Simulation summary

* Nb4N3 (space group I4/mmm, tetragonal), interstitial F diffusion, ground state F_N with the N atom pushed out, fast axis, weakly anisotropic, p(HF) = p(H2) = 1 bar, infinite dilution, compound formation suppressed: r²SCAN+rVV10 + harmonic transition-state theory on rescaled r²SCAN geometries and vibrations (remark: not checked against measurements; the lowest interstitial has a host atom off its site, which may take a high barrier to reach) log₁₀[Φ/(atoms m⁻¹ s⁻¹)] at 100 °C -46.3, log₁₀[Φ/(atoms m⁻¹ s⁻¹)] at 400 °C -17.4, log₁₀[Φ/(atoms m⁻¹ s⁻¹)] at 800 °C -3.9
* Hf (space group P63/mmc), dissolved Mo: RPBE on r²SCAN geometries (remark: the same calculation in r2SCAN missed its lab check on differences between solutes) equilibrium vacancy-mechanism diffusion activation energy Q, measured from its lowest-energy site 2.73 eV